Simulation summary

Compound & Space group & System & Method & Hole mass (harmonic mean over directions) [m_e] \\
\hline
monoclinic PbHg$_2$S$_2$Se & C2, no. 5 & cell parameters taken from CdHg$_2$S$_2$Se & rev-vdW-DF2 & 0.419 \\